Computed values

Crystal  Symmetry  System  Functional  Result  experiment
ZnCu6O4  I222  -  r2SCAN+U+rVV10  density 6.31 g cm⁻³; energy above the convex hull of competing phases 54 meV/atom  -
HfInSbS5  Pnma  -  r2SCAN+rVV10  density 5.36 g cm⁻³; energy above the convex hull of competing phases 25 meV/atom; E_coh 4.44 eV atom⁻¹  -
NiSi2S5  P-1  -  r2SCAN+rVV10  density 2.88 g cm⁻³; energy above the convex hull of competing phases 100 meV/atom; E_coh 4.34 eV atom⁻¹; N(EF) 0.14 per eV per atom  -
RuNi3Sb3  Cmcm  -  r2SCAN+rVV10  density 9.28 g cm⁻³; energy above the convex hull of competing phases 139 meV/atom; E_coh 4.35 eV atom⁻¹; N(EF) 0.65 per eV per atom  -
IrLaCl  P-3m1  -  DFT (r2SCAN)  density 7.24 g cm⁻³; energy above the convex hull of competing phases 14 meV/atom; E_coh 5.80 eV atom⁻¹; N(EF) 0.23 per eV per atom  -
La2Sn2Te  Amm2  -  DFT (r2SCAN)  density 6.65 g cm⁻³; energy above the convex hull of competing phases 48 meV/atom; E_coh 4.48 eV atom⁻¹; N(EF) 0.57 per eV per atom  -
CaNF  C2/m  -  DFT (r2SCAN)  density 3.06 g cm⁻³; energy above the convex hull of competing phases 7 meV/atom; E_coh 5.02 eV atom⁻¹; N(EF) 0.02 per eV per atom  -
Tc2Fe2Mg2O9  P-3c1  -  DFT (r2SCAN)  density 5.34 g cm⁻³; energy above the convex hull of competing phases 13 meV/atom; E_coh 5.41 eV atom⁻¹  -
SnSe7  P2  -  r2SCAN+rVV10  density 5.33 g cm⁻³; energy above the convex hull of competing phases 14 meV/atom; E_coh 2.95 eV atom⁻¹  -
Be4BP  I-4  -  DFT (r2SCAN)  density 2.34 g cm⁻³; energy above the convex hull of competing phases 680 meV/atom; E_coh 3.63 eV atom⁻¹; N(EF) 0.19 per eV per atom  -
Al3NbO6  C2/m  -  DFT (r2SCAN)  density 4.38 g cm⁻³; energy above the convex hull of competing phases 58 meV/atom; E_coh 6.49 eV atom⁻¹  -
CuPd5V2  Cmmm  -  DFT (r2SCAN)  density 10.23 g cm⁻³; energy above the convex hull of competing phases 12 meV/atom; E_coh 4.47 eV atom⁻¹; N(EF) 0.64 per eV per atom  -
Ge3O5  Pmmn  -  DFT (r2SCAN)  density 4.58 g cm⁻³; energy above the convex hull of competing phases 170 meV/atom; E_coh 4.76 eV atom⁻¹  -
TcPbO3  R-3c  -  DFT (r2SCAN)  density 9.29 g cm⁻³; energy above the convex hull of competing phases 13 meV/atom; E_coh 5.02 eV atom⁻¹  -
lithium alanate (LiAlH4)  P2/m  ISPIN = 1  r2SCAN+rVV10  density 1.10 g cm⁻³; E_coh 2.65 eV atom⁻¹  LiAlH4 (P21/c): density 917 kg/m³ (298 K), cohesive energy 1472.7 kJ/mol (standard enthalpy of atomisation at 298 K)
InBi2NaSe4  R-3m  -  r2SCAN+rVV10  density 6.61 g cm⁻³; E_coh 3.10 eV atom⁻¹  -
MgBaNa2I6  R3  -  DFT (r2SCAN)  density 3.97 g cm⁻³; energy above the convex hull of competing phases 59 meV/atom; E_coh 2.87 eV atom⁻¹  -
scandium sesquitelluride (Sc2Te3)  C2/m  -  r2SCAN+rVV10  density 5.29 g cm⁻³; E_coh 4.63 eV atom⁻¹  Sc2Te3 (Sc2Te3 type, rhombohedral, R-3m): density 5.26 g/cm³ (298 K); Sc2Te3 (phase not stated): cohesive energy 4.38 eV per atom (heats of formation)
CoBaN  P6_3/mmc  -  DFT (r2SCAN)  density 5.46 g cm⁻³; E_coh 4.23 eV atom⁻¹; N(EF) 0.13 per eV per atom  -
SrSiAs2  I-42d  -  DFT (r2SCAN)  density 4.33 g cm⁻³; energy above the convex hull of competing phases 31 meV/atom; E_coh 3.80 eV atom⁻¹  -
SnSiF  P-1  -  r2SCAN+rVV10  density 4.18 g cm⁻³; energy above the convex hull of competing phases 95 meV/atom; E_coh 4.38 eV atom⁻¹; N(EF) 0.10 per eV per atom  -
YGe3N3  P2_1/c  -  DFT (r2SCAN)  density 5.09 g cm⁻³; energy above the convex hull of competing phases 72 meV/atom; E_coh 4.87 eV atom⁻¹; N(EF) 0.03 per eV per atom  -
InVO4  P21  -  DFT (r2SCAN)  density 6.03 g cm⁻³; energy above the convex hull of competing phases 174 meV/atom; E_coh 5.16 eV atom⁻¹  InVO4 (phase not stated): density 4.61 g/cm³ (crystalline phase)
TiNiGeO5  Cc  -  r2SCAN+U  density 5.33 g cm⁻³  -
Ag3GaSnO5  P2/c  -  r2SCAN+rVV10  density 7.42 g cm⁻³; energy above the convex hull of competing phases 31 meV/atom; E_coh 4.21 eV atom⁻¹  -
VO  P63/mmc  -  r2SCAN+U  density 5.57 g cm⁻³  VO (Fm-3m): density 5.6 g/cm³
ZrY2N2S2  Cmce  -  r2SCAN+rVV10  density 4.88 g cm⁻³; energy above the convex hull of competing phases 74 meV/atom; E_coh 6.46 eV atom⁻¹  -
KFe2P4  I4/mmm  -  DFT (r2SCAN)  density 3.87 g cm⁻³; energy above the convex hull of competing phases 162 meV/atom; E_coh 3.72 eV atom⁻¹; N(EF) 0.40 per eV per atom  -
vanadium(IV) oxide (VO2)  P2_1/c  -  DFT (r2SCAN)  density 4.18 g cm⁻³; energy above the convex hull of competing phases 31 meV/atom; E_coh 6.06 eV atom⁻¹  density 4.65 g/cm³, cohesive energy 5.96 eV per atom (heats of formation)
MnPdF4  R-3  -  r2SCAN+U  density 5.34 g cm⁻³; energy above the convex hull of competing phases 22 meV/atom  -
Al6ZnPd6Fe4Mg3  Pmmm  -  DFT (r2SCAN)  density 6.89 g cm⁻³; energy above the convex hull of competing phases 78 meV/atom; E_coh 4.11 eV atom⁻¹; N(EF) 0.29 per eV per atom  -
Co2Mn3Si  Fd-3m  -  DFT (r2SCAN)  density 6.97 g cm⁻³; energy above the convex hull of competing phases 63 meV/atom; E_coh 4.26 eV atom⁻¹; N(EF) 0.41 per eV per atom  -